gas-phase dissociative electron attachment e⁻ + HfCl3(dmp) → HfCl3⁻ + dmp, dmp: 3-dimethylaminopropyl by PBE0-D3(BJ)//ωB97X-D3(BJ) (remark: not checked against measurements) => thermochemical threshold at 0 K 2.82 eV